{"formula": "bare Si(100) p(2×2) surface with tilted dimers", "case": "O atom (bonded to H and Si, and to Si of the surface) of intact adsorbed SiMe3(OH), coverage 0.85 per nm²", "xc": "PBEsol ΔSCF on r2SCAN+rVV10 geometries", "remark": "not checked against measurements; at best metastable, as a reacted form is lower", "core-level O 1s binding-energy shift (relative to O bonded to H and Si in gaseous SiMe3(OH)) [eV]": 0.76}
{"formula": "amorphous InGaZnO4 (cooled at 270 K/ps)", "case": "O atom (bonded to 2 In and 1 Ga at 1.91 to 2.10 Å), defect-free, quenched sample 4", "xc": "r2SCAN with semicore states", "remark": "such values missed their lab check; a learned potential made the glass", "¹⁷O C_Q [MHz]": 4.90}
{"formula": "adlayer of TiCp on Al-terminated Al3Ti(110)", "case": "1.87 nm² cell", "xc": "optB88-vdW//rev-vdW-DF2", "remark": "not checked against measurements; the program warned about an electronic state", "integral formation energy per adsorbate at 1.6 nm⁻², Ti(s)/CH4(g)/H2(g) references [eV]": 3.87, "integral formation energy per adsorbate at 3.7 nm⁻², Ti(s)/CH4(g)/H2(g) references [eV]": 4.08, "integral formation energy per adsorbate at 4.3 nm⁻², Ti(s)/CH4(g)/H2(g) references [eV]": 4.28}
{"formula": "am-SiO2 with a surface OH concentration of 4.1 per nm²", "case": "surface O atom (bonded to 2 Si, and to Hf of the adsorbate; 0.7 Å below the adsorbate-free surface's top heavy atom) beside intact adsorbed Hf(NEtMe)4, coverage 0.69 per nm²", "xc": "r2SCAN+rVV10", "remark": "one small patch, and a learned potential made the glass; the surface is metastable, as it has a lower form; at best metastable, as a reacted form is lower", "distance from O to its nearest bonded Si neighbour [Å]": 1.62, "distance from O to its farthest bonded Si neighbor [Å]": 1.84, "bond length between surface O and adsorbate Hf [Å]": 2.25}